Calculated properties

compound & space group & method & result \\
\hline
Zr$_{2}$Cu$_{2}$In & P4/mbm & r²SCAN & unscreened plasma energy of free electrons 2.57 eV; least unscreened plasma energy over polarisations 2.04 eV; lowest plasmon 14.70 eV; sunlight absorbed by an opaque piece 45 %; daylight through a 10 nm film 20 %; width of hyperbolic range 0.00 eV \\
Ti$_{10}$CuSb$_{5}$ & I422 & r²SCAN & unscreened plasma energy of free electrons 2.14 eV; least unscreened plasma energy over polarisations 1.47 eV; lowest plasmon 17.77 eV; plasmonic quality −ε1/ε2 at 633 nm 0.01; sunlight absorbed by an opaque piece 47 %; daylight through a 10 nm film 35 % \\
ThAl$_{2}$ & P6/mmm & r²SCAN & unscreened plasma energy of free electrons 2.27 eV; least unscreened plasma energy over polarisations 2.03 eV; lowest plasmon 13.90 eV; plasmonic quality −ε1/ε2 at 633 nm 0.16; sunlight absorbed by an opaque piece 39 %; daylight through a 10 nm film 20 % \\
Zr$_{5}$GaSi$_{3}$ & P6$_{3}$/mcm & r²SCAN & unscreened plasma energy of free electrons 2.93 eV; least unscreened plasma energy over polarisations 2.11 eV; lowest plasmon 17.31 eV; sunlight absorbed by an opaque piece 47 %; daylight through a 10 nm film 23 %; width of hyperbolic range 0.00 eV \\
Y$_{6}$SiS$_{5}$ & C2/m & r²SCAN & unscreened plasma energy of free electrons 4.85 eV; least unscreened plasma energy over polarisations 4.68 eV; lowest plasmon 1.97 eV; width of clear window above plasmon 0.00 eV; plasmonic quality −ε1/ε2 at 633 nm 0.08; sunlight absorbed by an opaque piece 42 % \\
ScCu$_{4}$Zn$_{8}$ & I4/mmm & r²SCAN & unscreened plasma energy of free electrons 4.87 eV; least unscreened plasma energy over polarisations 4.82 eV; lowest plasmon 12.94 eV; plasmonic quality −ε1/ε2 at 633 nm 1.1; sunlight absorbed by an opaque piece 29 %; daylight through a 10 nm film 34 % \\
AlCr$_{4}$S$_{8}$ & F-43m & r²SCAN & unscreened plasma energy of free electrons 0.84 eV; lowest plasmon 21.00 eV; sunlight absorbed by an opaque piece 72 %; daylight through a 10 nm film 51 %; mean interband ε2 from 800 to 2500 nm 3.3 \\
Pt$_{4}$B & Ccce & r²SCAN & unscreened plasma energy of free electrons 6.19 eV; least unscreened plasma energy over polarisations 5.92 eV; plasmonic quality −ε1/ε2 at 633 nm 0.45; sunlight absorbed by an opaque piece 33 %; daylight through a 10 nm film 29 %; width of hyperbolic range 0.00 eV \\
CuAg$_{2}$In$_{2}$ & C2/c & r²SCAN & unscreened plasma energy of free electrons 5.95 eV; least unscreened plasma energy over polarisations 5.25 eV; lowest plasmon 10.29 eV; plasmonic quality −ε1/ε2 at 633 nm 1.2; sunlight absorbed by an opaque piece 21 %; daylight through a 10 nm film 17 % \\
BaAu2Si & Pm & r²SCAN & unscreened plasma energy of free electrons 2.95 eV; least unscreened plasma energy over polarisations 1.03 eV; lowest plasmon 9.22 eV; sunlight absorbed by an opaque piece 54 %; daylight through a 10 nm film 36 %; width of hyperbolic range 0.00 eV \\
MnCoAs & P-62m & r²SCAN & unscreened plasma energy of free electrons 3.41 eV; least unscreened plasma energy over polarisations 2.90 eV; lowest plasmon 20.67 eV; sunlight absorbed by an opaque piece 46 %; daylight through a 10 nm film 23 %; width of hyperbolic range 0.00 eV \\
CsV$_{2}$TeO$_{8}$ & P-3 & r²SCAN & unscreened plasma energy of free electrons 1.08 eV; least unscreened plasma energy over polarisations 0.05 eV; lowest plasmon 0.55 eV; interband onset 1.22 eV; width of clear window above plasmon 0.67 eV; sunlight absorbed by an opaque piece 81 % \\